Calculated properties

According to r²SCAN shifted to the HSE06 gap, Li3Mg2US6 [C2/m] has a n$_{∞}$ of 2.32, a high-frequency dielectric constant of 5.38, a refractive index at 589 nm of 2.44, an optical anisotropy Δn in the long-wavelength limit of 0.063, a refractive-index anisotropy at 589 nm of 0.080 and a V$_{d}$ of 13.
At the r²SCAN+rVV10 level, C18H17N3S2 [P21] shows a number of electrons in occupied 2p states per C atom of 2.8, a mean energy of the filled carbon 2p states measured from the valence band edge of -5.19 eV, a number of electrons in occupied 1s states per H atom of 0.7, a mean energy of the filled hydrogen 1s states measured from the valence band edge of -6.19 eV, a number of electrons in occupied 2p states per N atom of 3.2 and a mean energy of the filled nitrogen 2p states measured from the valence band edge of -5.85 eV.
At the DFT (r2SCAN) level, Ba6Pd2P [Pnnm] shows a magnetization M of 0.09 μB/atom.
According to DFT (r2SCAN), orthorhombic Ag$_{5}$Zn$_{2}$Sn [Immm] has a number of electrons in occupied 5p states per Sn atom of 3.1 and a barycentre of the filled part of the Sn 5p band referenced to the Fermi energy of -3.47 eV.